DFT results

crystal & system & method & remark & result \\
\hline
OH-terminated amorphous HfO2 (6.7 OH nm⁻²) & reaction C5H10F3OSi* + H* → C5H11F3OSi at a full inhibitor layer of (dimethylamino)dimethyl(3,3,3-trifluoropropyl)silane (bound by SiMe2(C2H4CF3)(NMe2) + H* → SiC5H10F3* + C2H7N; 1.7 per nm²), 1.19 nm² supercell & transition-state theory on r2SCAN+rVV10 & this method missed its lab check on layers' densities and losses; one patch of a glass that a learned potential made & Arrhenius activation energy of the forward reaction at 250 °C 0.73 eV; log10 A_fwd (pre-exponential in s⁻¹, T = 250 °C) 12.8; base-10 logarithm of the forward rate constant in s⁻¹ at 250 °C 5.8; kB T² d ln k_des/dT for the gaseous product at 250 °C 1.57 eV; log₁₀ of the Arrhenius prefactor for desorption of the gaseous reaction product, in s⁻¹, at 250 °C 19.5; log10 of the desorption rate constant of the gaseous product in s⁻¹ at 250 °C 4.4 \\
bare Cu(110) slab & reaction C4H9S* → C4H9* + S* at a full inhibitor layer of butanethiol (bound by BuSH → C4H9S* + ½ H2; 5.6 per nm²), 1.08 nm² supercell & transition-state theory on optB88-vdW//r2SCAN+rVV10 & r2SCAN+rVV10 missed its lab check on layers' densities and losses; other bonds change too; with estimated vibrations & Arrhenius activation energy of the forward reaction at 250 °C 1.13 eV; base-10 logarithm of the forward rate constant in s⁻¹ at 250 °C 2.7; log10(r_fwd / s⁻¹) per site at 250 °C, reverse reaction neglected 2.7 \\
bare W(110) slab & reaction C5H14NSi* → CH2* + C4H12NSi* at a full inhibitor layer of (dimethylamino)trimethylsilane (bound by SiMe3(NMe2) → SiC5H14N* + ½ H2; 2.0 per nm²), 1.48 nm² supercell & transition-state theory on optB88-vdW//r2SCAN+rVV10 & r2SCAN+rVV10 missed its lab check on layers' densities and losses; with estimated vibrations & Arrhenius activation energy of the forward reaction at 250 °C 0.23 eV; base-10 logarithm of the forward rate constant in s⁻¹ at 250 °C 10.2; log10(r_fwd / s⁻¹) per site at 250 °C, reverse reaction neglected 10.2 \\
bare Ru(0001) slab & reaction 2 SiC4H11O3* → SiC4H12O3* + C4H9 + SiHO3* at a full inhibitor layer of butyltrihydroxysilane (bound by Si(nBu)(OH)3 → SiC4H11O3* + ½ H2; 5.1 per nm²), 1.57 nm² supercell & transition-state theory on optB88-vdW//r2SCAN+rVV10 & r2SCAN+rVV10 missed its lab check on layers' densities and losses; with estimated vibrations & Arrhenius activation energy of the forward reaction at 250 °C 2.61 eV; base-10 logarithm of the forward rate constant in s⁻¹ at 250 °C -11.3; log10(r_fwd / s⁻¹) per site at 250 °C, reverse reaction neglected -11.3 \\
bare Mo(110) slab & reaction C8H17S* → C8H17* + S* at a full inhibitor layer of 1-octanethiol (bound by OctSH → C8H17S* + ½ H2; 5.9 per nm²), 1.54 nm² supercell & transition-state theory on optB88-vdW//r2SCAN+rVV10 & r2SCAN+rVV10 missed its lab check on layers' densities and losses; with estimated vibrations & Arrhenius activation energy of the forward reaction at 250 °C 0.64 eV; base-10 logarithm of the forward rate constant in s⁻¹ at 250 °C 7.2; log10(r_fwd / s⁻¹) per site at 250 °C, reverse reaction neglected 7.2 \\